With r2SCAN, we obtain for Ti3Si2N6 (space group #164) a plasmonic figure of merit −ε′/ε″ at 633 nm of 0.01, a R(633 nm) of 24 %, a difference in reflectivity between polarization directions at a wavelength of 633 nm of 28 points, an average interband ε2 from 800 to 2500 nm of 12.1, a spectrally averaged (700–1350 nm) volume-normalised absorption of a small nanosphere in water of 20.0 μm² per μm³ and a spectrally averaged (400–700 nm) volume-normalised absorption of a small nanosphere in water of 14.2 μm² per μm³.